Si(111) with a full layer of H, one on each top Si atom, etch step (*Si)2SiF2 + H2O(g) → (*Si)SiF2(OH) + *SiH (H2O breaking the Si-Si back bond; once the site has reacted with 1 HF), surface unit cell of 1.15 nm² by RPBE//r2SCAN+rVV10 (remark: not checked against measurements) → adsorption energy before reaction (negative if bound) 0.03 eV, reaction energy (from the separated reactants to the product) -0.21 eV
α-cristobalite SiO2(101) at a single-silanol coverage of 4.9 groups/nm², etch step (*O)3Si(CH3) + HF(g) → (*O)3SiF + CH4(g) (HF replacing CH3), 1.63 nm² supercell by HSE06-D3(BJ)//r2SCAN+rVV10 (remark: not checked against measurements) → adsorption energy before reaction (negative if bound) -0.59 eV, reaction energy (from the separated reactants to the separated products) -1.28 eV, reaction energy (from the separated reactants to the separated products, at the best site found) -1.37 eV, reaction energy (from the separated reactants to the adsorbed products, before desorption) -1.37 eV, desorption energy of the gaseous product 0.09 eV